Computed values

[r²SCAN+rVV10] Nb(110) on Ti-ended Ti2SnC(0001) (211 MAX structure): separation work = 4.39 J/m², W_adh (upper limit 2 × metal surface energy) = 4.39 J/m², contact angle = 39.6 °, metal–substrate distance = 2.46 Å
[r²SCAN+rVV10] Mg₂PN₃(100) with an Al(100) overlayer (remark: this method failed a lab check: work of separation): ideal work of separation (W_sep) = 1.26 J/m²
[r²SCAN+rVV10] CdTe(110) with a Cu₃NbS₄(110) overlayer: ideal work of separation (W_sep) = 0.500 J/m², minimum atom–atom distance between film and substrate = 2.48 Å, interface dipole potential step ΔV = 0.436 eV
[r²SCAN+rVV10] InGaO₃(0001) with an ErAs(100) overlayer, lattice match 2 (remark: this method failed a lab check: work of separation): ideal work of separation (W_sep) = 1.26 J/m²
[r²SCAN+rVV10] ferroelectric orthorhombic HfO₂(110) with a Ca₂Al₂O₅(010) overlayer: ideal work of separation (W_sep) = 2.36 J/m², minimum atom–atom distance between film and substrate = 1.80 Å, interface dipole potential step ΔV = 0.573 eV
[r²SCAN+rVV10] hexagonal CdSe(112̄0) with a BaNiF₆(101̄0) overlayer: ideal work of separation (W_sep) = 0.871 J/m², minimum atom–atom distance between film and substrate = 2.15 Å, interface dipole potential step ΔV = 1.40 eV